First-principles data

compound, symmetry, case, method, remark, result
SnY4Mg3, "R-3m, #166", -1.6% uniaxial strain along [11-20], PET-OMAD-S (machine-learned potential), -, "energy relative to the unstrained cell 0.970 meV/atom; uniaxial stress, positive in tension -0.732 GPa"
lithium niobite (NbLiO2), -, -2.4% uniaxial strain along [11-20], SevenNet-0 (machine-learned potential), -, "energy relative to the unstrained cell 3.235 meV/atom; uniaxial stress, positive in tension -4.399 GPa"
Hg2ZrSb, "I-4m2, #119", -0.8% biaxial strain in the (001) plane, PET-MAD-S 1.6 (machine-learned potential), -, "energy relative to the unstrained cell 0.950 meV/atom; mean in-plane stress, positive in tension -0.943 GPa"
TiSiC2, P63mc, +1.5% uniaxial strain along [11-20], MACE-MPA-0 (machine-learned potential), -, "energy relative to the unstrained cell 1.314 meV/atom; uniaxial stress, positive in tension 2.365 GPa"
Pb4MgS3Se2, I4mm, +4.5% shear strain between [100] and [001], SevenNet-0 (machine-learned potential), -, energy relative to the unstrained cell 1.188 meV/atom; shear stress 0.324 GPa
Ru2SrO6, "P-31m, #162", +0.75% biaxial strain in the (11-20) plane, N12, -, "energy relative to the unstrained cell 0.514 meV/atom; mean in-plane stress, positive in tension 0.967 GPa"
HgCd4Te2Se3, "Cm, #8", +1.5% biaxial strain in the (100) plane, DFT-r2SCAN, -, "energy relative to the unstrained cell 2.976 meV/atom; mean in-plane stress, positive in tension 1.087 GPa"
Pd4SrBa3Te4, "C2, #5", +1.5% biaxial strain in the (010) plane, DFT-PBEsol, -, "energy relative to the unstrained cell 3.248 meV/atom; mean in-plane stress, positive in tension 1.338 GPa"
TiPt2Al, P4/mmm, -3% biaxial strain in the (001) plane, EAM (force field), doubtful: it relaxed to a cell whose proportions differ from the given one's by over 8%, "energy relative to the unstrained cell 14.32 meV/atom; mean in-plane stress, positive in tension -4.947 GPa"
Cr2TiHf3Si4, "Amm2, #38", "+2% uniaxial strain along [100], other dimensions held", PET-MAD-S 1.6 (machine-learned potential), -, "energy relative to the unstrained cell 4.051 meV/atom; uniaxial stress, positive in tension 4.237 GPa"
L12-ordered PtFe3, -, -0.5% biaxial strain in the (111) plane, MACE-MPA-0 (machine-learned potential), -, "energy relative to the unstrained cell 0.653 meV/atom; mean in-plane stress, positive in tension -1.611 GPa"
AlAu6La2, "P-3m1, #164", -1.6% uniaxial strain along [0001], MACE-MPA-0 (machine-learned potential), -, "energy relative to the unstrained cell 0.837 meV/atom; uniaxial stress, positive in tension -0.774 GPa"
Cd3S2Te, "Cm, #8", +3% biaxial strain in the (001) plane, Stillinger-Weber (force field), -, "energy relative to the unstrained cell 16.39 meV/atom; mean in-plane stress, positive in tension 3.073 GPa"
NaLaTi2O6, P4/mmm, -1% biaxial strain in the (100) plane, PET-OMAD-S (machine-learned potential), -, "energy relative to the unstrained cell 2.750 meV/atom; mean in-plane stress, positive in tension -3.903 GPa"
CuAg3Se2, "R32, #155", "-1.5% biaxial strain in the (11-20) plane, other dimensions held", r2SCAN+SOC, -, "energy relative to the unstrained cell 4.720 meV/atom; mean in-plane stress, positive in tension -2.492 GPa"
Pd6TiSc, "P4/mmm, #123", +2% biaxial strain in the (001) plane, DFT-PBEsol, -, "energy relative to the unstrained cell 6.839 meV/atom; mean in-plane stress, positive in tension 3.997 GPa"
Ca5BaO6, "C2/m, #12", +3% biaxial strain in the (001) plane, DFT-r2SCAN, -, "energy relative to the unstrained cell 16.44 meV/atom; mean in-plane stress, positive in tension 5.805 GPa"
Ga4CdSb4S, "R3m, #160", +0.8% uniaxial strain along [11-20], vdW-DF2, -, "energy relative to the unstrained cell 0.212 meV/atom; uniaxial stress, positive in tension 0.362 GPa"
Ru4YSi6, "I-42m, #121", -3% uniaxial strain along [110], MACE-MPA-0 (machine-learned potential), -, "energy relative to the unstrained cell 3.978 meV/atom; uniaxial stress, positive in tension -2.439 GPa"
AlMn2B2 MAB phase, "Cmmm, #65", +1.2% biaxial strain in the (001) plane, PET-OMat-S (machine-learned potential), -, "energy relative to the unstrained cell 3.645 meV/atom; mean in-plane stress, positive in tension 5.276 GPa"
Ni5Fe3, "R-3m, #166", +0.8% biaxial strain in the (0001) plane, MEAM (force field), -, "energy relative to the unstrained cell 1.568 meV/atom; mean in-plane stress, positive in tension 2.706 GPa"
Mg3Cd2S3Se2, "Imm2, #44", -0.8% biaxial strain in the (010) plane, PET-MAD-S 1.6+D3(BJ) (machine-learned potential), -, "energy relative to the unstrained cell 0.830 meV/atom; mean in-plane stress, positive in tension -0.678 GPa"
FeSi-type CoSi, -, "+3% biaxial strain in the (110) plane, other dimensions held", DFT-PBEsol, -, "energy relative to the unstrained cell 30.39 meV/atom; mean in-plane stress, positive in tension 14.37 GPa"
ZnBa2SeO6, "Fm-3m, #225", +2.4% uniaxial strain along [001], DFT-r2SCAN, -, energy relative to the unstrained cell 1.250 meV/atom
AgPt2PdO6, "Cmmm, #65", "+2.4% biaxial strain in the (001) plane, other dimensions held", PET-MAD-S 1.6 (machine-learned potential), -, "energy relative to the unstrained cell 18.61 meV/atom; mean in-plane stress, positive in tension 10.03 GPa"
SnBa2GeO6, "P4/mmm, #123", +1.2% biaxial strain in the (001) plane, rigid-ion Morse (force field), -, "energy relative to the unstrained cell 2.908 meV/atom; mean in-plane stress, positive in tension 2.921 GPa"
Si2GeSn, "P2/m, #10", +1% biaxial strain in the (010) plane, DFT-r2SCAN, -, "energy relative to the unstrained cell 2.086 meV/atom; mean in-plane stress, positive in tension 1.479 GPa"
Zn2Cd5S6Se, "R3m, #160", -3% uniaxial strain along [0001], PET-OMAD-S (machine-learned potential), -, "energy relative to the unstrained cell 4.970 meV/atom; uniaxial stress, positive in tension -2.200 GPa"
Al7Co5, "Amm2, #38", +3% shear strain between [100] and [010], MACE-MPA-0 (machine-learned potential), -, energy relative to the unstrained cell 3.424 meV/atom; shear stress 2.857 GPa
Ti3WO8, "Immm, #71", "+2.4% biaxial strain in the (001) plane, other dimensions held", MACE-MPA-0 (machine-learned potential), -, "energy relative to the unstrained cell 18.45 meV/atom; mean in-plane stress, positive in tension 10.40 GPa"
orthorhombic tridymite (SiO2), "C222_1, #20", +5.4% shear strain between [001] and [100], DFT-PBEsol, -, energy relative to the unstrained cell 3.123 meV/atom; shear stress 1.214 GPa
α-PbO, "P4/nmm, #129", "+2% uniaxial strain along [100], other dimensions held", rVV10, -, "energy relative to the unstrained cell 1.420 meV/atom; uniaxial stress, positive in tension 1.267 GPa"